Simulation summary

tetragonal HfZrC2 (No. 129), (100) slab, 4.9 Å film | PBE (remark: doubtful: it includes the strain energy of another functional's geometry) | surface energy per unit area 3.55 J/m²
orthorhombic PdS2, (010) slab, 5.6 Å film | r2SCAN+rVV10 | surface energy per unit area 0.60 J/m²